{"formula": "AlBN2", "sg": "R3m, no. 160", "case": "(0001) plane strained biaxially by +2%", "xc": "r2SCAN", "energy difference ΔE with respect to the unstrained lattice [meV/atom]": 11.29, "half-trace of the in-plane stress tensor (compression negative) [GPa]": 11.06}
{"formula": "alpha-WSnO4", "case": "(100) plane strained biaxially by +1.5%", "xc": "r2SCAN+SOC", "energy difference ΔE with respect to the unstrained lattice [meV/atom]": 3.582, "half-trace of the in-plane stress tensor (compression negative) [GPa]": 2.700}
{"formula": "SrHOI", "sg": "P63mc", "case": "-1% biaxial strain in the (0001) plane", "xc": "MACE-MPA-0 (machine-learned potential)", "energy difference ΔE with respect to the unstrained lattice [meV/atom]": 1.051, "half-trace of the in-plane stress tensor (compression negative) [GPa]": -0.729}
{"formula": "Au", "case": "+2% strain applied along the [110] axis", "xc": "WC", "remark": "doubtful", "energy difference ΔE with respect to the unstrained lattice [meV/atom]": 1.947}
{"formula": "NiAs-type AlAs", "case": "(0001) plane strained biaxially by -1.2%", "xc": "PET-MAD-S 1.6 (machine-learned potential)", "energy difference ΔE with respect to the unstrained lattice [meV/atom]": 2.744, "half-trace of the in-plane stress tensor (compression negative) [GPa]": -2.032}
{"formula": "In2O3", "sg": "R-3, no. 148", "case": "[11-20]–[1-100] shear strain: +1.5%", "xc": "PBEsol", "energy difference ΔE with respect to the unstrained lattice [meV/atom]": 0.693, "shear stress [GPa]": 1.097}
{"formula": "Ag2TeI4", "sg": "I4/m", "case": "-1.6% biaxial strain in the (100) plane", "xc": "MACE-MPA-0 (machine-learned potential)", "energy difference ΔE with respect to the unstrained lattice [meV/atom]": 1.361, "half-trace of the in-plane stress tensor (compression negative) [GPa]": -0.351}
{"formula": "HfMo2O8", "sg": "P-3m1, no. 164", "case": "(0001) plane strained biaxially by -2.4%", "xc": "r2SCAN+D3(BJ)", "energy difference ΔE with respect to the unstrained lattice [meV/atom]": 7.126, "half-trace of the in-plane stress tensor (compression negative) [GPa]": -2.955}
{"formula": "beta-NbNO", "case": "(010) plane strained biaxially by +1%", "xc": "PET-OMat-S+D3(BJ) (machine-learned potential)", "energy difference ΔE with respect to the unstrained lattice [meV/atom]": 2.550, "half-trace of the in-plane stress tensor (compression negative) [GPa]": 3.740}
{"formula": "ThNBr", "sg": "P4/nmm, no. 129", "case": "(001) plane strained biaxially by -1%", "xc": "PET-OMat-S (machine-learned potential)", "remark": "doubtful: it relaxed to a cell whose proportions differ from the given one's by over 8%", "energy difference ΔE with respect to the unstrained lattice [meV/atom]": 2.538, "half-trace of the in-plane stress tensor (compression negative) [GPa]": -1.682}
{"formula": "TlInZnSiTe4", "sg": "I222, no. 23", "case": "under uniaxial strain of +1.5% in the [100] direction, other dimensions fixed", "xc": "r2SCAN", "energy difference ΔE with respect to the unstrained lattice [meV/atom]": 1.337, "stress along the uniaxial loading direction (positive for tension) [GPa]": 0.915}
{"formula": "TlGaSSe", "sg": "C2/m, no. 12", "case": "+3% strain applied along the [100] axis", "xc": "r2SCAN+rVV10", "energy difference ΔE with respect to the unstrained lattice [meV/atom]": 3.232, "stress along the uniaxial loading direction (positive for tension) [GPa]": 1.472}
{"formula": "ordered Mg0.25Zn0.25Cd0.5Te", "sg": "Cm, no. 8", "case": "(010) plane strained biaxially by +1.5%", "xc": "LDA", "energy difference ΔE with respect to the unstrained lattice [meV/atom]": 3.368, "half-trace of the in-plane stress tensor (compression negative) [GPa]": 1.147}
{"formula": "FeSi", "sg": "Pm-3m, no. 221", "case": "+3% equibiaxial strain in (001), other strain components zero", "xc": "HSE06", "energy difference ΔE with respect to the unstrained lattice [meV/atom]": 37.78, "half-trace of the in-plane stress tensor (compression negative) [GPa]": 18.64}
{"formula": "moganite (SiO2)", "sg": "C2/c", "case": "+1.5% biaxial strain in the (010) plane", "xc": "MACE-MPA-0 (machine-learned potential)", "energy difference ΔE with respect to the unstrained lattice [meV/atom]": 2.362, "half-trace of the in-plane stress tensor (compression negative) [GPa]": 2.076}
{"formula": "ordered InAs0.75Sb0.25", "sg": "R3m, no. 160", "case": "(0001) plane strained biaxially by -1.5%", "xc": "PET-OMAD-S (machine-learned potential)", "energy difference ΔE with respect to the unstrained lattice [meV/atom]": 4.257, "half-trace of the in-plane stress tensor (compression negative) [GPa]": -1.549}